r2SCAN meta-GGA predicts that Ca₂PdZn₇ (#115) has a reflectance at 450 nm of 68 %, a reflectance at 550 nm of 80 %, a reflectance at 633 nm of 84 % and a reflectance at 650 nm of 84 %.
r2SCAN+rVV10 predicts that CdBi₂ (#58) has a reflectance at 450 nm of 58 %, a reflectance at 550 nm of 66 %, a reflectance at 633 nm of 67 % and a reflectance at 650 nm of 67 %.
r2SCAN meta-GGA predicts that MgCuAl (#38) has a reflectance at 450 nm of 73 %, a reflectance at 550 nm of 74 %, a reflectance at 633 nm of 75 % and a reflectance at 650 nm of 74 %.
r2SCAN meta-GGA predicts that NiMn₂Se₄ (#227) has a reflectance at 450 nm of 39 %, a reflectance at 550 nm of 38 %, a reflectance at 633 nm of 34 % and a reflectance at 650 nm of 34 %.
r2SCAN meta-GGA predicts that ScRh₂Al (#123) has a reflectance at 450 nm of 47 %, a reflectance at 550 nm of 47 %, a reflectance at 633 nm of 50 % and a reflectance at 650 nm of 51 %.
r2SCAN meta-GGA gives ZrMnFe (Imma) a reflectance at 450 nm of 56 %, a reflectance at 550 nm of 60 %, a reflectance at 633 nm of 58 % and a reflectance at 650 nm of 58 %.
r2SCAN meta-GGA gives CaZr₄N₅ (#71) a reflectance at 450 nm of 8 %, a reflectance at 550 nm of 67 %, a reflectance at 633 nm of 81 % and a reflectance at 650 nm of 83 %.
r2SCAN meta-GGA predicts that Au4Zn (I4/m) has a reflectance at 450 nm of 42 %, a reflectance at 550 nm of 75 %, a reflectance at 633 nm of 90 % and a reflectance at 650 nm of 91 %.